We ran ωB97X-D3(BJ) on the vapor-phase conversion of ZnCl$_2$ and AlH$_3$ into ZnHCl and AlH$_2$Cl by exchange of ligands and found that its Δ$_r$S(298 K, 1 bar) is 16.2 J/(mol K) and its reaction zero-point energy change ΔE$_{ZPE}$ is 2.9 kJ/mol.
When the gas-phase ligand exchange Ni(acac)2 + AlH3 → NiH(acac) + AlH2(acac) (acac: acetylacetonate) is calculated with ωB97X-D3(BJ) (remark: a ground state's spin is unsure), the Δ$_r$S(298 K, 1 bar) is 22.4 J/(mol K) and the reaction zero-point energy change ΔE$_{ZPE}$ is 6.1 kJ/mol.
We ran ωB97X-D3(BJ) on the gas-phase insertion pathway from InCl$_3$ + SiF$_2$ to In(SiClF$_2$)Cl$_2$ and found that its Δ$_r$S(298 K, 1 bar) is -146.7 J/(mol K) and its reaction zero-point energy change ΔE$_{ZPE}$ is 7.6 kJ/mol.
We ran ωB97X-D3(BJ) on the gas-phase reaction MoO2Br2 + SiH3NHSiH3 → MoO2(N(SiH3)2)Br + HBr (second reactant: a molecular model of an imide bridge; surface modeled: silicon nitride) and found that its Δ$_r$S(298 K, 1 bar) is -25.5 J/(mol K) and its reaction zero-point energy change ΔE$_{ZPE}$ is -10.5 kJ/mol.
We ran ωB97X-D3(BJ) on the gas-phase ligand exchange NiCp2 + AlCl3 → NiCpCl + AlCpCl2 and found that its Δ$_r$S(298 K, 1 bar) is 29.9 J/(mol K) and its reaction zero-point energy change ΔE$_{ZPE}$ is 2.0 kJ/mol.
We ran ωB97X-D3(BJ) on the gas-phase insertion pathway from SiCl$_4$ + SiF$_2$ to SiCl$_3$SiClF$_2$ and found that its Δ$_r$S(298 K, 1 bar) is -148.4 J/(mol K) and its reaction zero-point energy change ΔE$_{ZPE}$ is 7.2 kJ/mol.
When the gas-phase reaction SiCl3(CH2CH2CH3) + Si(OH)(OSiH3)3 → Si(OSiH3)3(OSiCl2(CH2CH2CH3)) + HCl (second reactant: a molecular model of a lone silanol; surface modeled: silica) is calculated with ωB97X-D3(BJ), the Δ$_r$S(298 K, 1 bar) is -68.2 J/(mol K) and the reaction zero-point energy change ΔE$_{ZPE}$ is -6.9 kJ/mol.
We ran ωB97X-D3(BJ) on the vapor-phase conversion of Ti(CH$_3$)Cl$_3$ and AlH$_3$ into TiHCl$_3$ and AlH$_2$(CH$_3$) by exchange of ligands and found that its Δ$_r$S(298 K, 1 bar) is 25.5 J/(mol K) and its reaction zero-point energy change ΔE$_{ZPE}$ is 2.5 kJ/mol.
When the gas-phase protolysis GaF3 + HI → GaF2I + HF is calculated with ωB97X-D3(BJ), the Δ$_r$S(298 K, 1 bar) is 6.1 J/(mol K) and the reaction zero-point energy change ΔE$_{ZPE}$ is 6.6 kJ/mol.
We ran ωB97X-D3(BJ) on the gas-phase reaction Hf(CH3O)3Cp + cyclo[OSiH2OSiH2OSiH2] → Hf(OSiH2OSiH2OSiH2OCH3)(CH3O)2Cp (second reactant: a molecular model of a siloxane ring of three Si; surface modeled: silica) (remark: the new group bends back onto the metal, which a surface may not allow; a species has a lower, rearranged form; the bond is only partly broken in the product) and found that its Δ$_r$S(298 K, 1 bar) is -199.7 J/(mol K) and its reaction zero-point energy change ΔE$_{ZPE}$ is 8.5 kJ/mol.
When the gas-phase protolysis Ni(CH2CHCH2)Cp + HI → Ni(CH2CHCH2)I + CpH is calculated with ωB97X-D3(BJ), the Δ$_r$S(298 K, 1 bar) is 43.2 J/(mol K) and the reaction zero-point energy change ΔE$_{ZPE}$ is 10.5 kJ/mol.
We ran ωB97X-D3(BJ) on the gas-phase reaction Hf(CH3)2Cp2 + Si(NH2)4 → Hf(CH3)(NH2)Cp2 + Si(CH3)(NH2)3 (second reactant: a molecular model of an amino group; surface modeled: silicon nitride) and found that its Δ$_r$S(298 K, 1 bar) is 20.4 J/(mol K) and its reaction zero-point energy change ΔE$_{ZPE}$ is 0.7 kJ/mol.